r²SCAN predicts that K2SnTe3O12 (space group R-3m) has a me* (∥ ab) of 0.33 mₑ and a conduction-band effective mass along c of 0.31 mₑ.
r²SCAN predicts that PtInF7 (space group P21/c) has an electron m* at 2° relative to the c axis of 0.77 mₑ, a conduction-band effective mass along b of 1.1 mₑ and an electron effective mass at 2° from the normal to the bc plane of 1.8 mₑ.
r²SCAN predicts that LaCeAg2O2Te2 (space group P4mm) has a me* (∥ ab) of 5.1 mₑ.
r2SCAN+rVV10 gives C7H14AgF3O3S4Si (space group P21) a conduction-band effective mass along b of 3.3 mₑ, an electron effective mass at 2° from the normal to the bc plane of 9.2 mₑ and an electron m* at 2° relative to the c axis of 18 mₑ.
r2SCAN+rVV10 predicts that NaHg2GaCl4 (space group P1) has a me* (6° from [100]) of 0.33 mₑ, a me* at 17° from the (010) plane normal of 0.45 mₑ and a conduction-band effective mass normal to the (001) plane of 0.98 mₑ.
r2SCAN+rVV10 gives BaSrHfS4 (space group I4mm) a me* (∥ ab) of 0.19 mₑ.
r2SCAN+rVV10 predicts that Rb2SnBr2F4 (space group I4/mmm) has a me* (∥ ab) of 0.84 mₑ and a conduction-band effective mass along c of 0.29 mₑ.
r²SCAN gives FrLuF4 (space group C2/c) an electron m* at 3° relative to the c axis of 0.46 mₑ, a conduction-band effective mass along b of 0.49 mₑ and an electron effective mass at 3° from the normal to the bc plane of 0.57 mₑ.
r²SCAN gives CaBi2TcO6 (space group P21/c) a me* (7° from [100]) of 1.4 mₑ, an electron effective mass at 7° from c* of 6.0 mₑ and a conduction-band effective mass along b of 8.0 mₑ.
r²SCAN predicts that SrNbO2N (space group P42/mcm) has a me* (∥ ab) of 0.46 mₑ and a conduction-band effective mass along c of 0.32 mₑ.
r²SCAN predicts that BaMg2V2O8 (space group I41/acd) has a me* (∥ ab) of 13 mₑ and a conduction-band effective mass along c of 6.2 mₑ.
r2SCAN+U+rVV10 gives Na3MnIn3Br8 (space group R-3m) a me* (∥ ab) of 0.66 mₑ and a conduction-band effective mass along c of 0.54 mₑ.